{"compound": "Au₂AlAsS₄", "space_group": "P1, no. 1", "method": "r²SCAN", "remark": "doubtful: it relaxed to a cell whose proportions differ from the given one's by over 8%", "me* [m_0]": 1.77}
{"compound": "CaS₃ (calcium trisulfide)", "space_group": "Aea2, no. 41", "method": "r2SCAN+D3(BJ)", "me* [m_0]": 0.75}